DFT results

With DD-PBE0 on HSE06 geometries, we obtain for a pair made of an oxygen vacancy and substitutional magnesium on the hafnium site in monoclinic HfO2 [P2_1/c, no. 14] (charge -1, spin 1/2, on the O site with 3 Hf at a mean 2.08 Å, about C1 symmetry, nucleus: O with 2 Hf at 1.98 to 2.07 Å and 1 Mg at 2.03 Å, 3.94 Å from the atom with the most spin) an a_iso(¹⁷O) of -8.77 MHz, an anisotropic ¹⁷O hyperfine coupling constant b (A∥ = a + 2b) of -1.10 MHz, an e²qQ/h for ¹⁷O of 0.60 MHz and a net spin within the atom's Voronoi cell of 0.020 electrons.
With DD-PBE0 on HSE06 geometries, we obtain for Si on Al's site next to interstitial H in alpha-Al2O3 [R-3c] (charge +1, spin 1/2, about C1 symmetry, nucleus: O with 4 Al at 1.85 to 2.00 Å and 1 H at 2.03 Å, 2.03 Å from the atom with the most spin) (remark: this charge is never the stable one) an a_iso(¹⁷O) of -42.1 MHz, an anisotropic ¹⁷O hyperfine coupling constant b (A∥ = a + 2b) of -9.92 MHz, an e²qQ/h for ¹⁷O of 2.28 MHz and a net spin within the atom's Voronoi cell of 0.053 electrons.
With r²SCAN on HSE06 geometries, we obtain for a pair made of substitutional nitrogen on the oxygen site and substitutional gallium on the silicon site in alpha-quartz SiO2 [P3_221, no. 154] (charge 0, spin 1, about C1 symmetry, nucleus: O with 1 Si at 1.59 Å and 1 Ga at 1.77 Å, 2.86 Å from the atom with the most spin) (remark: in a test radical the isotropic part was over 25% off the all-electron value) an a_iso(¹⁷O) of -3.01 MHz and an anisotropic ¹⁷O hyperfine coupling constant b (A∥ = a + 2b) of -1.89 MHz.
With PBEsol on HSE06 geometries, we obtain for a silicon–oxygen divacancy in HfSiO4 [I4_1/amd, no. 141] (charge -3, spin 1/2, about Cs symmetry, nucleus: O with 1 Si at 1.63 Å and 2 Hf at 2.19 Å, 2.19 Å from the atom with the most spin) an a_iso(¹⁷O) of -14.6 MHz, an anisotropic ¹⁷O hyperfine coupling constant b (A∥ = a + 2b) of -1.78 MHz, an e²qQ/h for ¹⁷O of -3.17 MHz and a net spin within the atom's Voronoi cell of 0.074 electrons.
With HSE06, we obtain for a pair made of a zinc vacancy and substitutional aluminum on the gallium site in InGaZnO4 [P2/m, no. 10] (Ga and Zn ordered in rows, charge -1, spin 1/2, about C1 symmetry, nucleus: O with 2 Ga at 1.87 to 2.15 Å and 2 Zn at 2.00 to 2.03 Å, 2.54 Å from the atom with the most spin) (remark: this charge is never the stable one) an a_iso(¹⁷O) of -10.2 MHz, an anisotropic ¹⁷O hyperfine coupling constant b (A∥ = a + 2b) of -12.7 MHz, an e²qQ/h for ¹⁷O of -2.74 MHz, an EFG asymmetry parameter η of 0.20, a net spin within the atom's Voronoi cell of 0.069 electrons and an integrated s spin density inside the atomic PAW sphere of 0.002 electrons.
With r²SCAN on HSE06 geometries, we obtain for an oxygen divacancy in ordered Hf0.5Zr0.5O2 [Pc, no. 7] (polar orthorhombic phase, Hf and Zr in alternate (001) planes, charge -1, spin 1/2, on the O site with 2 Hf and 2 Zr at a mean 2.19 Å and the O site with 2 Hf and 2 Zr at a mean 2.19 Å, about C1 symmetry, nucleus: O with 2 Zr at 2.02 to 2.19 Å and 1 Hf at 2.09 Å, 3.6 Å from the atom with the most spin) (remark: this charge is never the stable one; in a test radical the isotropic part was over 25% off the all-electron value) an a_iso(¹⁷O) of -9.77 MHz and an anisotropic ¹⁷O hyperfine coupling constant b (A∥ = a + 2b) of -1.87 MHz.